Calculated properties

* Co4Zn3Ge3 (space group I4/mmm), (001) face: RPBE C adsorption energy (RPBE) 3.83 eV, RPBE E_ad(CH3) 0.67 eV, C adsorption energy minus CH3 adsorption energy (RPBE) 3.15 eV
* HfSnO4 (space group Cmmm): an optimally tuned hybrid (PBE-based) tuned short-range Hartree–Fock exchange fraction 26.1 %, Wannier function spread (tuning orbital) 0.91 Å²
* VCoAs (space group Pnma): r²SCAN E_f -0.44 eV per atom
* ZrOsP (space group P-62m): r²SCAN E_f -1.01 eV per atom